Computed values

At the GGA-PBEsol level, the (112̄0) surface plane of HgIn₄As₄Se in R3m, no. 160 (d_slab = 8.6 Å) shows a valence band maximum below the vacuum level of 5.04 eV. According to r²SCAN, a neutral phosphorus monovacancy (6-fold site) in Sc₃Ni₄P₄ in C2/m, no. 12 (simulation box of 33 atoms) has an electronic DOS in a window of about ±0.4 eV centered on the Fermi energy of 0.386 states/eV per atom.